Calculations on Heusler TiPd2Al [Fm-3m, cubic] with DFT-HSE06 yield a density of states N(E) averaged over approximately EF ± 0.4 eV of 0.569 states/eV per atom.
Calculations on the neutral arsenic vacancy (4-fold site) in monoclinic yttrium palladium arsenide (YPdAs2) [C2/m, monoclinic] (32-atom simulation cell) with DFT-r2SCAN (remark: doubtful: the cells may differ in a second way, such as a distortion that only some of them made, so their differences needn't come from the stated change) yield a density of states N(E) averaged over approximately EF ± 0.4 eV of 0.585 states/eV per atom.
Calculations on the neutral manganese vacancy in tetragonal intermetallic ScMn4Al8 [I4/mmm, tetragonal] (26-atom simulation cell) with DFT-r2SCAN yield a density of states N(E) averaged over approximately EF ± 0.4 eV of 0.622 states/eV per atom.
With r²SCAN+D3(BJ), we obtain for the neutral aluminum vacancy in tetragonal intermetallic Sc5Ag4Al [P4/mmm, tetragonal] (40-atom simulation cell) a density of states N(E) averaged over approximately EF ± 0.4 eV of 0.827 states/eV per atom.